Simulation summary

NbS$_2$ (P$\bar{3}$m1, No. 164) by GFN1-xTB (tight binding) => elastic constant C$_{13}$ 54.27 GPa, elastic constant C$_{33}$ 214.2 GPa, elastic constant C$_{44}$ 19.56 GPa
Ag$_5$NiSn$_2$ (Pmm2, No. 25) by DFT (PBE) => volume 18.3 Å³ per atom
NaInO2 (R-3m), +2.4% biaxial strain in the (0001) plane, other dimensions held by SevenNet-0 (machine-learned potential) => energy difference ΔE with respect to the unstrained lattice 12.56 meV/atom, ⟨σ$_∥$⟩ (tension positive) 6.136 GPa
IrSi (P2$_1$3, No. 198), +1% uniaxial strain along [001] by DFT (PBEsol) => lowest zone-centre optic mode frequency (negative when imaginary) 113.0 cm^-1
Sc3In2Ga3 (P-6m2) by DFT-LDA => theoretical E$_g$ 0.00 eV
FeNiB$_2$ (Cm, No. 8) by DFT (PBEsol) => magnetization M 0.01 μB/atom
CuAlC2O6 (R-3), +0.75% biaxial strain in the (0001) plane by r2SCAN meta-GGA => volume 9.2 Å³ per atom
PbGe (P6$_3$mc, No. 186) by rev-vdW-DF2 => theoretical E$_g$ 0.00 eV
scheelite-type SrMoO$_4$ (I4$_1$/a, No. 88), +1% uniaxial strain along [001] by DFT (PBE) => theoretical E$_g$ 3.70 eV
MnFeNi (I4mm, No. 107) by DFT (PBEsol) (remark: not the ground state) => N(E) within ~0.2 eV of E$_F$ 1.442 states/eV per atom, average Fermi velocity 2.213 10⁵ m/s, spin polarization ratio near the Fermi energy 45.21 %, highest spin moment of any atom 2.239 μB
ordered In$_{0.5}$Ga$_{0.5}$S$_{0.25}$Se$_{0.75}$ (P3m1, No. 156), +4.5% biaxial strain in the (0001) plane by PBE+D3(BJ) (remark: without LO-TO splitting) => highest optical phonon frequency at Γ 260 cm^-1
BaSb$_2$O$_6$ (P$\bar{3}$1m, No. 162) by PW91 => lowest zone-centre optic mode frequency (negative when imaginary) 88.74 cm^-1